crystal, case, method, remark, core-level O 1s binding-energy shift (relative to the substrate's own line) [eV]
"hydroxylated hexagonal La2O3(0001), with 10.0 OH per nm²", "surface O atom (bonded to 2 La, and to Zr of the adsorbate; 0.3 Å below the adsorbate-free surface's top heavy atom) beside the adsorbed product of the step O-H* + Zr(NMe2)4 → O-Zr(NMe2)3* + HNMe2, coverage 0.83 per nm²", PBEsol ΔSCF on r2SCAN+rVV10 geometries, "its lab check passed, but had no case like this; one of several forms of this termination; the surface is metastable, as it has a lower form; the substrate's O line converged slowly; the product may have lower forms; a little less sure, as it converged slowly", 0.18